{"formula": "Hg6Si2O7", "case": "two-dimensional (2D) nanosheet", "xc": "HSE06@PBE", "valence band maximum below the vacuum level [eV]": 6.70}